At the r2SCAN+rVV10 level, Ni6V6O19Cl2 (space group P1) (middle pair) (remark: doubtful: it includes the strain energy of another functional's geometry) shows an energy change ΔE on forming the pair from isolated defects of -0.621 eV.
At the r²SCAN level, a neutral Co vacancy in Ir2CoAl3 (space group P4/mmm) (24-atom cell) shows an average outward displacement of the defect's nearest neighbors of -0.037 Å and a max. displacement of host atoms of 0.039 Å.
At the r²SCAN level, substitutional Bi on the Se site (Bi_{Se}) (site 1 of 2) in monoclinic Cu3PSSe3 (space group Cm, #8) (on 1 of 12 sublattice sites) shows a substitutional energy of 1.6 eV.
At the rVV10 level, a sheet of GdTe3 (space group Cmcm) (1 layer) shows a largest on-site spin moment of 6.981 μB.
At the r²SCAN level, tetragonal Co4RuSi5 (space group P4/mmm, #123) (remark: without LO-TO splitting) shows an ω_max(Γ) of 471 1/cm.
At the vdW-DF-cx level, a neutral vacant La site (Va_{La}) (site 1 of 4) in monoclinic Y2La4O9 (space group Cm, #8) (30-atom host supercell) shows a total spin moment per cell of 2.997 μB and a largest on-site spin moment of 0.602 μB.
At the HSE06 level, a neutral vacant Pd site (Va_{Pd}) (site 2 of 3) in monoclinic Al6AuPd5 (space group P2/m, #10) (24-atom host supercell) shows a DOS within ~0.4 eV of EF of 0.233 states/eV per atom.
At the PET-OMat-S (machine-learned potential) level, rhombohedral RhLa2Se (space group R-3m, #166) shows an E_form of -1.3 eV/atom.